DFT results

Within TM, a substitutional hafnium impurity at the titanium site (Hf_Ti) in TiV (space group P4/nmm) (1 in every 16 substituted) (remark: doubtful: it includes the strain energy of another functional's geometry) is found to have a ΔE_sub of 0.13 eV.